{"compound": "CaAu8Ga4", "space_group": "I4/mmm", "method": "r²SCAN", "R at λ = 450 nm [%]": 68, "R at λ = 550 nm [%]": 72, "R at λ = 633 nm [%]": 75, "R at λ = 650 nm [%]": 76}
{"compound": "SnPt4Sb3", "space_group": "Pmm2", "method": "r²SCAN", "R at λ = 450 nm [%]": 59, "R at λ = 550 nm [%]": 66, "R at λ = 633 nm [%]": 66, "R at λ = 650 nm [%]": 66}
{"compound": "Li5Sr2Ag5", "space_group": "Pmmm", "method": "r²SCAN", "R at λ = 450 nm [%]": 75, "R at λ = 550 nm [%]": 80, "R at λ = 633 nm [%]": 81, "R at λ = 650 nm [%]": 82}
{"compound": "Sn3ZnBa", "space_group": "I4mm", "method": "r²SCAN", "R at λ = 450 nm [%]": 59, "R at λ = 550 nm [%]": 59, "R at λ = 633 nm [%]": 55, "R at λ = 650 nm [%]": 55}
{"compound": "Au5Sb3", "space_group": "P4/mmm", "method": "r²SCAN", "R at λ = 450 nm [%]": 74, "R at λ = 550 nm [%]": 77, "R at λ = 633 nm [%]": 80, "R at λ = 650 nm [%]": 80}
{"compound": "Mg4WRh5", "space_group": "P4/mmm", "method": "r²SCAN", "R at λ = 450 nm [%]": 51, "R at λ = 550 nm [%]": 55, "R at λ = 633 nm [%]": 59, "R at λ = 650 nm [%]": 60}
{"compound": "MgPt5Si", "space_group": "P4/mmm", "method": "r²SCAN", "R at λ = 450 nm [%]": 62, "R at λ = 550 nm [%]": 59, "R at λ = 633 nm [%]": 56, "R at λ = 650 nm [%]": 58}
{"compound": "G-phase Ni16Nb6Si7", "method": "r²SCAN", "R at λ = 450 nm [%]": 55, "R at λ = 550 nm [%]": 56, "R at λ = 633 nm [%]": 58, "R at λ = 650 nm [%]": 59}